Compound	Space group	System	Method	Remark	⁴⁷Ti quadrupolar coupling constant [MHz]
tetragonal strontium titanium trioxide	I4/mcm	Co replacing Ti, charge -1, spin 2, about C1 symmetry, nucleus: Ti with 6 O at 1.88 to 2.05 Å, 3.89 Å from the atom with the most spin	DD-PBE0 on HSE06 geometries	not checked against measurements; the ground state is unsure; some of the distortion may be the host's own	4.70